When RuO4* → RuO3* + O* on Ru(0001) precovered with 5.9 NH/nm² (1.02 nm² cell) is calculated with r2SCAN+rVV10//rev-vdW-DF2 (remark: the same calculation in rev-vdW-DF2 missed its lab check on clean surfaces' barriers; the clean surface's value is doubtful; the top lies below the separated reactants or products), the transition-state energy relative to that on the clean surface, both referenced to the gas phase is 0.59 eV. When the etch step (*O)SiF3 + H2S(g) → *OH + SiF3(SH)(g) (H2S breaking the last Si-O back bond; once the site has reacted with 2 HF) on amorphous SiO2 with 4.1 OH per nm² (at the Si that starts bonded to F at 1.56, F at 1.57, F at 1.57 and O at 1.60 Å, whose 1.60 Å bond breaks, 1.45 nm² cell) is calculated with r2SCAN+rVV10 (remark: one patch of a glass that a learned potential made; one site of one small amorphous model; the surface is metastable, as it has a lower form), the interatomic distance between the newly bonded O and H atoms in the product is 0.97 Å. We ran HSE06 on r2SCAN geometries on a Zn atom (neighbours O at 1.95, 1.96 and 1.98 Å; H at 1.70 Å; nearest metal Zn at 2.86 Å; 1.7 Å from the defect) at an O vacancy holding one H (charge +1; as H on metal; the missing O was bonded to 4 Zn; nearest metals Zn at 1.9 Å, Zn at 2.1 Å, Zn at 2.4 Å, Zn at 2.8 Å and Zn at 2.9 Å) in a-InGaZnO (In:Ga:Zn = 1:1:4) (remark: such values missed their lab check; a learned potential made the glass) and found that its C_Q(⁶⁷Zn) is -6.1 MHz and its EFG tensor asymmetry is 0.49. When decohesion between adjacent (-111) planes in monoclinic Ga2O3 in C2/m, no. 12 (β-gallia-type structure, axes b < c < a, β = 104°, cut between atomic planes 0.30 Å apart, with O outermost on both sides) is calculated with r²SCAN (remark: not checked against measurements), the relaxed W_sep (1×1 cell, total for the two surfaces) is 3.08 J m-2, the sum of the unrelaxed surface energies of the two cleavage faces (γ1 + γ2) is 4.30 J m-2, the ideal cleavage strength (rigid separation) is 33.9 GPa, the crack opening at the maximum of the traction–separation curve is 0.45 Å and the rigid decohesion energy per bond crossing the cleavage plane is 1.76 eV.